Q: What does transition-state theory on rev-vdW-DF2//r2SCAN+rVV10 give for the reaction Ru(EtCp)2 → C14H17Ru* + H* (by C-H scission; Ru(EtCp)2 = bis(ethylcyclopentadienyl)ruthenium) on Ru(0001)-(1×1)-H with H in fcc sites (1.01 nm² cell, gas at 10 Pa) (remark: this method missed its lab check on sticking probabilities; another reaction may be faster; assumes that the H is carried off)?
A: The log10(r_net / s⁻¹) per site at 150 °C, competing reactions neglected is -10.9, the log10(r_net / s⁻¹) per site at 250 °C, competing reactions neglected is -9.0, the log10(r_net / s⁻¹) per site at 350 °C, competing reactions neglected is -7.7 and the log10(r_net / s⁻¹) per site at 450 °C, competing reactions neglected is -6.8.

Q: What does DFT (r2SCAN) give for an O atom (bonded to 1 In, 1 Ga and 2 Zn; 3.32 Å from the defect) at an O vacancy (charge +2; the missing O was bonded to 1 In, 1 Ga and 1 Zn; nearest metals Ga at 2.3 Å, In at 2.5 Å, Zn at 2.7 Å, Ga at 2.7 Å and Ga at 3.2 Å) in amorphous InGaZnO₄ (remark: not checked against measurements; a learned potential made the glass; without the cell's charged background, about 0.2 eV higher per unit of positive charge; with the core hole its sign may differ)?
A: The O 1s XPS binding energy shift (initial-state approximation) referenced to the mean of all O sites in the defect-free film is 0.08 eV and the initial-state O 1s core-level binding energy shift relative to the same atom in the defect-free structure is 0.13 eV.

Q: What does DFT (r2SCAN) give for the (P_Si + Zr_Si) complex in quartz (SiO₂) (space group P3₂21) (charge +1)?
A: The Bader effective charge of an individual O atom at a distance of 3.0 Å from the defect center is -1.62 e, the Bader effective charge of an individual O atom at a distance of 3.1 Å from the defect center is -1.43 e, the Bader effective charge of an individual Si atom at a distance of 3.4 Å from the defect center is 3.23 e, the Bader effective charge of an individual Si atom at a distance of 3.6 Å from the defect center is 3.22 e, the Bader effective charge of an individual Si atom at a distance of 3.8 Å from the defect center is 3.23 e and the Bader effective charge of an individual Si atom at a distance of 4.1 Å from the defect center is 3.22 e.

Q: What does r2SCAN+rVV10//rev-vdW-DF2 give for Al(CH₃CH(CH₂)CH₃)* + H* → Al* + CH₃CH(CH₃)CH₃* on Al/Ni-terminated NiAl(110) (remark: the same calculation in rev-vdW-DF2 missed its lab check)?
A: The activation energy relative to the separately adsorbed reactants is 1.91 eV.

Task: estimate the hybrid DFT (HSE06) result for Ge_Si in beta-MoSi₂ (remark: this method missed its lab check).
Answer: only stable charge state q 0.00 e

Task: estimate the ωB97M-V//ωB97X-D3(BJ) result for the gas-phase dissociation Mo(MeCp)(CO)2(NO) → Mo(CO)2(NO) + MeCp (remark: not checked against measurements; the double hybrid and the other functionals disagree).
Answer: BDE at 0 K 5.09 eV

Q: What does a collision-limit estimate on CCSD(T)//PBE0-D3(BJ) give for the gas-phase reaction RhCl(CO)2 → RhCl(CO) + CO (remark: not checked against measurements; spin-orbit coupling is treated only roughly)?
A: The log10(k∞,max/s⁻¹) at 200 °C is -4.2, the log10(k∞,max/s⁻¹) at 300 °C is -0.5 and the log10(k∞,max/s⁻¹) at 400 °C is 2.1.

Q: What does r2SCAN on r2SCAN+rVV10 geometries give for a surface Ir atom (bonded to 9 Ir, and to 2 C of the adsorbate; 0.2 Å above the adsorbate-free surface's top heavy atom) beside intact adsorbed CpH on bare Ir(111) (coverage 0.98 per nm²)?
A: The initial-state Bader charge of Ir (no core hole) is 0.05 e and the Bader charge on core-ionised Ir, counting the hole's positive charge is -0.11 e.

Q: What does HSE06 ΔSCF on r2SCAN+rVV10 geometries give for a Si atom (in C6H15O3Si; bonded to 3 O, and to 2 O of the surface) of the adsorbed product of the step O-H* + Si(OEt)4 → O-Si(OEt)3* + EtOH on surface-hydroxylated m-HfO₂(1̄11) (2.3 OH_t and 2.3 OH_br per nm²) (coverage 0.76 per nm²) (remark: not checked against measurements; the product may have lower forms)?
A: The core-level Si 2p3/2 binding-energy shift (relative to Si bonded to 4 O in gaseous Si(OEt)4) is -0.35 eV.

Task: estimate the rev-vdW-DF2 result for atomic F adsorbed on Mo(110), with half a layer of O in threefold hollows (2×1) (coverage 0.89 per nm²).
Answer: shortest bond from adsorbate F to surface Mo 2.11 Å

Q: What does DD-PBE0 on HSE06 geometries give for Si_Al in 2H-AlN (charge 0, spin 1/2, about Cs symmetry, nucleus: Al with 4 N at 1.88 to 1.90 Å, 3.15 Å from the atom with the most spin) (remark: this charge is never the stable one)?
A: The e²qQ/h of ²⁷Al is -2.06 MHz and the net spin within the atom's Voronoi cell is 0.020 electrons.

Task: estimate the DFT (r2SCAN) result for H_O in B-Nb₂O₅ (space group C2/c) (on the 8f site with 2 Nb neighbours at a mean 1.94 Å).
Answer: unpaired electron number in the q = +1 state 0.0 and unpaired electron number in the q = 0 state 1

Task: estimate the PBE0-D3(BJ)/SMD//B3LYP-D4 result for the wet-chemical oxidation of the germanium–silicon bond in GeH(SiH₃)(OH)–SiH₃ (SiGe cluster model) by aqueous peracetic acid (3 further explicit waters, etchant at 1 mol/L, an alternative to the lowest path found, one-step oxidation) (remark: this method missed its lab check; ωB97M-V's barriers for Ge and SiGe are far above those from measured etch rates).
Answer: ΔG‡ at 25 °C (maximum rise in G from the reactants or any prior minimum) 74.2 kJ/mol

Task: estimate the PBEsol on r2SCAN geometries result for Si on Ta's site in amorphous TaN (mean over sites) (remark: not checked against measurements; a learned potential made the glass).
Answer: substitutional formation energy referenced to bulk Si and bulk Ta 1.81 eV

Task: estimate the r2SCAN with HSE06 band edges result for Rh_Ge in zinc-blende Ge₀.₅Si₀.₅ (with the pure elements as reservoirs) (remark: not checked against measurements).
Answer: defect formation energy at mid-gap 0.39 eV and thermodynamically stable charge state at E_F = E_VBM + E_g/2 0.00 e

Task: estimate the r2SCAN+rVV10 result for the etch step Cl2(g) → Cl (on a further Si) + Cl (on a further Si), with the surface's Si-Si and Si-Si and Si-H parted (the first reaction of Cl2 near the Si-Si back bond of (*Si)2SiCl2; once the site has reacted with 1 HCl) on H-terminated Si(111) with one H per top-layer Si atom (1.15 nm² cell).
Answer: Cl–Cl distance at the saddle point, bond broken by the reaction 2.44 Å and lower limit of the imaginary vibrational frequency at the transition state 356 cm⁻¹

Q: What does r2SCAN+rVV10//rev-vdW-DF2 give for the reaction WO2Cl2* + BH2* → WO2Cl* + BH2Cl* on W(110) (remark: the same calculation in rev-vdW-DF2 missed its lab check; a pose with a barely broken bond is lower; an earlier saddle may be higher)?
A: The activation energy relative to the separately adsorbed reactants is 0.73 eV.